Relaxed structures from a DFT study of Si on Zn's site next to a vacancy of Zn in ZnO (P63mc)

They can include metastable forms, forms that only their symmetry keeps from distorting, and reference structures, such as a clean host or a free molecule. Many lattices were held, and may come from another functional. Learned potentials proposed many of the starting structures, and made any amorphous part.

A supercell with the defect (36 O, 1 Si and 34 Zn atoms), relaxed in r2SCAN:
71
Lattice="1.6177 -8.4059 -5.2115 -1.6177 8.4059 -5.2115 9.7063 0 -5.2115" pbc="T T T"
O 8.06 -0.607 -13.559
O 9.285 1.838 -13.629
Zn 9.793 -1.813 -13.01
Si 8.051 0.974 -13.033
O 8.06 0.953 -11.365
O 9.686 -1.869 -11.055
O 4.862 0.904 -11.066
O 8.086 -4.691 -11.011
O 6.488 -1.841 -11.04
O 6.481 3.72 -11.041
O 8.06 6.55 -11.045
Zn 6.465 -3.725 -10.418
Zn 9.717 -3.737 -10.425
Zn 1.634 -0.891 -10.425
Zn 4.83 -0.947 -10.389
Zn 8.103 -0.938 -10.423
Zn 3.2 1.848 -10.384
Zn 6.4 1.879 -10.396
Zn 4.84 4.649 -10.397
Zn 8.082 4.699 -10.377
O 1.619 -1.052 -8.538
O 8.097 -0.912 -8.471
O 6.512 1.849 -8.457
O 3.417 1.978 -8.511
O 1.593 4.626 -8.456
O 3.236 -3.753 -8.439
O 6.512 -3.758 -8.437
O 9.701 -3.736 -8.446
O 4.886 -0.963 -8.42
O 4.894 4.747 -8.424
O 8.035 4.704 -8.404
O 8.255 -6.693 -8.331
Zn 6.408 -7.525 -7.801
Zn 4.852 -4.671 -7.825
Zn 1.599 -4.646 -7.811
Zn 8.114 -4.644 -7.787
Zn 6.495 -1.879 -7.8
Zn 9.72 -1.861 -7.815
Zn 3.196 -1.83 -7.834
Zn 4.811 0.921 -7.819
Zn 8.116 0.945 -7.8
Zn -0.003 3.711 -7.813
Zn 3.238 3.719 -7.817
Zn 6.447 3.711 -7.799
Zn 1.601 6.503 -7.839
Zn 4.821 6.565 -7.784
O 3.225 -7.451 -5.917
O 4.871 -4.672 -5.858
O 1.631 6.536 -5.872
O 1.611 -4.704 -5.816
O 3.239 -1.9 -5.845
O 6.5 -1.872 -5.808
O 4.886 0.927 -5.818
O 8.096 0.935 -5.826
O -0.032 3.762 -5.846
O 3.239 3.773 -5.835
O 1.608 0.93 -5.64
Zn 1.635 -0.916 -5.253
Zn 0.06 1.905 -5.262
Zn 3.214 1.869 -5.296
Zn 1.655 -6.574 -5.178
Zn 3.248 -3.763 -5.23
Zn 4.836 -0.951 -5.241
Zn 8.095 -0.917 -5.23
Zn 6.48 1.854 -5.236
Zn 1.606 4.687 -5.198
O 4.852 -0.951 -3.258
O -0.036 1.902 -3.271
O 3.296 1.885 -3.262
O 1.619 -0.955 -3.233
Zn 1.624 0.955 -2.719

A supercell with the defect (36 O, 1 Si and 34 Zn atoms), relaxed in HSE06:
71
Lattice="1.6177 -8.4059 -5.2115 -1.6177 8.4059 -5.2115 9.7063 0 -5.2115" pbc="T T T"
O 8.056 -0.603 -13.557
O 9.276 1.837 -13.629
Zn 9.796 -1.813 -13.009
Si 8.048 0.973 -13.033
O 8.059 0.951 -11.369
O 9.688 -1.869 -11.054
O 4.864 0.903 -11.066
O 8.087 -4.692 -11.013
O 6.486 -1.845 -11.039
O 6.48 3.724 -11.041
O 8.057 6.55 -11.045
Zn 6.465 -3.731 -10.419
Zn 9.717 -3.737 -10.426
Zn 1.634 -0.893 -10.422
Zn 4.831 -0.947 -10.39
Zn 8.102 -0.943 -10.429
Zn 3.202 1.851 -10.387
Zn 6.397 1.884 -10.402
Zn 4.839 4.655 -10.398
Zn 8.085 4.7 -10.379
O 1.62 -1.059 -8.536
O 8.096 -0.913 -8.475
O 6.514 1.854 -8.462
O 3.425 1.98 -8.516
O 1.591 4.624 -8.453
O 3.239 -3.756 -8.438
O 6.513 -3.759 -8.437
O 9.701 -3.735 -8.445
O 4.885 -0.961 -8.421
O 4.893 4.748 -8.425
O 8.039 4.705 -8.405
O 8.256 -6.695 -8.33
Zn 6.41 -7.529 -7.801
Zn 4.853 -4.672 -7.823
Zn 1.602 -4.647 -7.812
Zn 8.117 -4.643 -7.786
Zn 6.493 -1.879 -7.805
Zn 9.718 -1.86 -7.816
Zn 3.199 -1.833 -7.835
Zn 4.814 0.924 -7.822
Zn 8.114 0.945 -7.808
Zn -0.006 3.709 -7.811
Zn 3.237 3.715 -7.819
Zn 6.449 3.716 -7.804
Zn 1.6 6.501 -7.836
Zn 4.816 6.564 -7.784
O 3.224 -7.451 -5.91
O 4.869 -4.667 -5.856
O 1.632 6.536 -5.869
O 1.611 -4.703 -5.815
O 3.239 -1.897 -5.842
O 6.499 -1.869 -5.811
O 4.888 0.929 -5.817
O 8.096 0.934 -5.833
O -0.031 3.76 -5.844
O 3.239 3.77 -5.834
O 1.612 0.931 -5.624
Zn 0.065 1.905 -5.26
Zn 3.218 1.867 -5.288
Zn 1.65 -6.574 -5.182
Zn 3.246 -3.76 -5.228
Zn 1.636 -0.915 -5.249
Zn 4.837 -0.949 -5.242
Zn 8.094 -0.915 -5.237
Zn 6.483 1.853 -5.244
Zn 1.609 4.686 -5.199
O 4.85 -0.952 -3.257
O -0.036 1.9 -3.268
O 3.297 1.883 -3.252
O 1.619 -0.956 -3.227
Zn 1.624 0.954 -2.716

A supercell with the defect (36 O, 1 Si and 34 Zn atoms), relaxed in PBEsol:
71
Lattice="1.6177 -8.4059 -5.2115 -1.6177 8.4059 -5.2115 9.7063 0 -5.2115" pbc="T T T"
O 8.061 -0.617 -13.564
O 9.292 1.845 -13.637
Zn 9.8 -1.819 -13.01
Si 8.05 0.976 -13.037
O 8.062 0.954 -11.356
O 9.689 -1.867 -11.055
O 4.861 0.904 -11.066
O 8.086 -4.69 -11.015
O 6.486 -1.843 -11.04
O 6.48 3.724 -11.043
O 8.062 6.549 -11.045
Zn 6.464 -3.728 -10.419
Zn 9.716 -3.736 -10.427
Zn 1.634 -0.894 -10.419
Zn 4.831 -0.947 -10.388
Zn 8.103 -0.94 -10.427
Zn 3.202 1.85 -10.384
Zn 6.397 1.883 -10.399
Zn 4.839 4.652 -10.397
Zn 8.084 4.698 -10.378
O 1.623 -1.05 -8.533
O 8.096 -0.913 -8.474
O 6.514 1.852 -8.46
O 3.424 1.98 -8.514
O 1.593 4.623 -8.452
O 3.238 -3.755 -8.44
O 6.508 -3.758 -8.439
O 9.7 -3.733 -8.449
O 4.884 -0.96 -8.42
O 4.894 4.748 -8.426
O 8.039 4.701 -8.407
O 8.243 -6.687 -8.338
Zn 6.406 -7.529 -7.8
Zn 4.852 -4.673 -7.822
Zn 1.602 -4.647 -7.811
Zn 8.114 -4.64 -7.788
Zn 6.493 -1.879 -7.803
Zn 9.717 -1.86 -7.814
Zn 3.198 -1.835 -7.834
Zn 4.816 0.924 -7.821
Zn 8.115 0.944 -7.806
Zn -0.008 3.714 -7.811
Zn 3.242 3.718 -7.817
Zn 6.449 3.712 -7.802
Zn 1.602 6.501 -7.835
Zn 4.82 6.565 -7.784
O 3.225 -7.452 -5.907
O 4.869 -4.67 -5.856
O 1.631 6.537 -5.869
O 1.612 -4.7 -5.818
O 3.238 -1.898 -5.845
O 6.498 -1.872 -5.812
O 4.882 0.928 -5.82
O 8.094 0.934 -5.831
O -0.029 3.759 -5.845
O 3.238 3.769 -5.836
O 1.612 0.928 -5.643
Zn 0.068 1.905 -5.255
Zn 3.214 1.868 -5.285
Zn 1.649 -6.571 -5.185
Zn 3.248 -3.76 -5.225
Zn 1.637 -0.915 -5.246
Zn 4.838 -0.95 -5.242
Zn 8.094 -0.919 -5.234
Zn 6.479 1.854 -5.242
Zn 1.609 4.687 -5.198
O 4.85 -0.953 -3.259
O -0.032 1.9 -3.266
O 3.292 1.882 -3.256
O 1.619 -0.956 -3.229
Zn 1.624 0.952 -2.707

A supercell with the defect (36 O, 1 Si and 34 Zn atoms), relaxed in RPBE:
71
Lattice="1.6177 -8.4059 -5.2115 -1.6177 8.4059 -5.2115 9.7063 0 -5.2115" pbc="T T T"
O 8.06 -0.623 -13.553
O 9.332 1.799 -13.597
Zn 9.81 -1.782 -13.018
Si 8.06 0.963 -13.025
O 8.056 0.945 -11.35
O 9.69 -1.869 -11.055
O 4.852 0.913 -11.065
O 8.093 -4.689 -11.001
O 6.489 -1.841 -11.036
O 6.491 3.715 -11.037
O 8.078 6.55 -11.038
Zn 6.467 -3.727 -10.413
Zn 9.732 -3.733 -10.423
Zn 1.639 -0.884 -10.401
Zn 4.83 -0.946 -10.391
Zn 8.108 -0.937 -10.414
Zn 3.195 1.84 -10.352
Zn 6.409 1.869 -10.394
Zn 4.844 4.637 -10.4
Zn 8.089 4.694 -10.373
O 1.615 -0.907 -8.495
O 8.101 -0.915 -8.459
O 3.293 1.913 -8.455
O 1.599 4.626 -8.46
O 6.513 -3.767 -8.428
O 3.225 -3.725 -8.431
O 9.722 -3.744 -8.44
O 4.887 -0.96 -8.419
O 6.495 1.847 -8.446
O 4.888 4.727 -8.422
O 8.04 4.727 -8.396
O 8.263 -6.695 -8.328
Zn 6.396 -7.514 -7.808
Zn 4.84 -4.669 -7.831
Zn 8.126 -4.653 -7.789
Zn 1.597 -4.649 -7.81
Zn 6.494 -1.884 -7.794
Zn 9.733 -1.863 -7.814
Zn 3.172 -1.794 -7.841
Zn 4.784 0.929 -7.82
Zn 8.113 0.946 -7.79
Zn 0.02 3.688 -7.808
Zn 3.238 3.699 -7.821
Zn 6.458 3.714 -7.788
Zn 1.598 6.506 -7.847
Zn 4.824 6.556 -7.786
O 3.23 -7.451 -5.923
O 4.873 -4.692 -5.858
O 1.621 6.543 -5.873
O 1.616 -4.722 -5.814
O 3.238 -1.901 -5.849
O 6.504 -1.88 -5.799
O 1.599 0.927 -5.815
O 4.885 0.93 -5.814
O 8.107 0.936 -5.815
O -0.027 3.756 -5.84
O 3.238 3.777 -5.834
Zn 1.637 -0.89 -5.276
Zn 0.075 1.882 -5.279
Zn 3.186 1.856 -5.333
Zn 3.251 -3.764 -5.237
Zn 4.838 -0.952 -5.245
Zn 8.102 -0.925 -5.222
Zn 6.481 1.852 -5.227
Zn 1.607 4.69 -5.197
Zn 1.672 -6.586 -5.146
O 1.62 -0.938 -3.258
O 4.855 -0.947 -3.257
O -0.039 1.899 -3.292
O 3.28 1.889 -3.296
Zn 1.62 0.963 -2.707
